First-principles data

formula	space group	case	theory	result
rhombohedral Ta$_2$CoAl$_3$	R$\bar{3}$m, rhombohedral	-0.5% uniaxial strain along [11-20]	HSE06 hybrid DFT	density of electronic states g(E) within roughly 0.2 eV on either side of the Fermi level 0.540 states/eV per atom; E(ε) − E(0) 0.229 meV/atom; uniaxial stress (tension positive) -1.170 GPa
full-Heusler MnCo$_2$Al	-	+1.2% biaxial strain in the (111) plane	PBEsol+SOC	density of electronic states g(E) within roughly 0.2 eV on either side of the Fermi level 0.576 states/eV per atom; maximum spin magnetic moment on a single atom 2.673 Bohr magnetons; magnitude of the largest atomic orbital magnetic moment 0.016 Bohr magnetons
Mg5Ti3	I4/mmm	-	MS2	density of electronic states g(E) within roughly 0.2 eV on either side of the Fermi level 1.188 states/eV per atom
triclinic LiS$_8$	P$\bar{1}$, triclinic	at 4.5 GPa	DFT-LDA	density of electronic states g(E) within roughly 0.2 eV on either side of the Fermi level 0.215 states/eV per atom
hexagonal ScCu$_2$	P6/mmm, hexagonal	-	optB88-vdW	density of electronic states g(E) within roughly 0.2 eV on either side of the Fermi level 0.695 states/eV per atom; Fermi velocity averaged over the Fermi surface 4.344 10⁵ m/s
tetragonal SrTi$_2$Pt$_2$	I4/mmm, tetragonal	on the lattice of SrZr2Pt2	MS2	density of electronic states g(E) within roughly 0.2 eV on either side of the Fermi level 0.772 states/eV per atom
orthorhombic Co$_2$N	Pnnm, orthorhombic	+0.8% biaxial strain in the (001) plane	r2SCAN+rVV10	density of electronic states g(E) within roughly 0.2 eV on either side of the Fermi level 0.789 states/eV per atom; E(ε) − E(0) 1.452 meV/atom; average in-plane stress (σ$_{xx}$ + σ$_{yy}$)/2 (tensile > 0) 3.324 GPa
cubic LiMgIrSn	F$\bar{4}$3m, cubic	-	r2SCAN meta-GGA	density of electronic states g(E) within roughly 0.2 eV on either side of the Fermi level 0.396 states/eV per atom; Fermi velocity averaged over the Fermi surface 8.007 10⁵ m/s; direction-averaged Drude plasma frequency 6.656 eV; ρ$_{0λ}$ averaged over transport directions 9.576 10⁻¹⁶ Ω m²
tetragonal Ag$_5$Cu$_4$	I4/mmm, tetragonal	-	SG4	density of electronic states g(E) within roughly 0.2 eV on either side of the Fermi level 0.271 states/eV per atom
Ti2AlN	P63/mmc	+1% uniaxial strain along [1-100]	HISS	density of electronic states g(E) within roughly 0.2 eV on either side of the Fermi level 0.338 states/eV per atom; E(ε) − E(0) 1.407 meV/atom; uniaxial stress (tension positive) 3.482 GPa
BaZnGe	P-6m2	-	LDA (VWN)	density of electronic states g(E) within roughly 0.2 eV on either side of the Fermi level 0.519 states/eV per atom; Fermi velocity averaged over the Fermi surface 2.070 10⁵ m/s
Ti3NiPd2Ge3	Amm2	+4.5% uniaxial strain along [100]	DFT (PBEsol)	density of electronic states g(E) within roughly 0.2 eV on either side of the Fermi level 0.670 states/eV per atom; E(ε) − E(0) 13.37 meV/atom; uniaxial stress (tension positive) 6.567 GPa